{"formula": "m-HfO₂", "case": "interstitial copper atom", "xc": "DFT-HSE06", "metastable transition level above valence band (+1/0) [eV]": 5.00, "metastable transition level below conduction band (+1/0) [eV]": 0.69, "metastable transition level above valence band (0/-1) [eV]": 4.71, "metastable transition level below conduction band (0/-1) [eV]": 0.98}